{"compound": "tetragonal Y5InGa2", "space_group": "I4/mcm", "method": "r2SCAN meta-GGA", "a-axis lattice constant [angstrom]": 7.766, "unit-cell edge length c [angstrom]": 14.33}
{"compound": "triclinic CsAg3F6", "space_group": "P1", "system": "Cd_Ag (site 1 of 3), 1 in 9", "method": "r2SCAN meta-GGA", "a-axis lattice constant [angstrom]": 6.095, "b lattice parameter [angstrom]": 6.127, "unit-cell edge length c [angstrom]": 6.182, "average distance from the dopant site to its 6 nearest neighbors [angstrom]": 2.230}
{"compound": "orthorhombic SrAu2AgGe", "space_group": "Imm2", "method": "r2SCAN meta-GGA", "a-axis lattice constant [angstrom]": 4.470, "b lattice parameter [angstrom]": 4.553, "unit-cell edge length c [angstrom]": 10.88, "crystal density [g/cm³]": 9.925, "nearest-neighbor distance averaged over all atoms [angstrom]": 2.701, "minimum distance between any two atoms [angstrom]": 2.497}
{"compound": "hexagonal Mo2Ru3Co3", "space_group": "P-6m2", "system": "Mn_Mo (site 2 of 2), 1 in 6", "method": "r2SCAN meta-GGA", "a-axis lattice constant [angstrom]": 5.287, "unit-cell edge length c [angstrom]": 4.142, "average distance from the dopant site to its 12 nearest neighbors [angstrom]": 2.589, "relative variation of the volume per atom [%]": -1.499}